{"compound": "SnPd5Se2", "space_group": "I4/mmm", "method": "rVV10", "heat of formation [eV atom⁻¹]": -0.3}